Simulation summary

We ran DFT-PBE on RuCuAl₄(101) surface (P4/mmm, no. 123) (6.7 Å thick) (remark: doubtful: it includes the strain energy of another functional's geometry) and found that its surface energy is 1.27 J/m^2.

When the (110) surface of VCoSi (F-43m) (15.3 Å film) is calculated with DFT (LDA) (remark: doubtful: it includes the strain energy of another functional's geometry), the surface energy is 3.06 J/m^2.